transition-state theory on HSE06-D3(BJ)//r2SCAN+rVV10 gives the reaction Cl* + aniline → NHPh* + HCl on chlorinated monoclinic HfO2(-111), with 2.3 terminal Cl and 6.9 bridging Cl per nm² (1.31 nm² cell, gas at 10 Pa) (remark: not checked against measurements; includes the strain of a crowded layer) a log10 of the rate constant of desorption of the gaseous product in s⁻¹ (250 °C) of 12.9.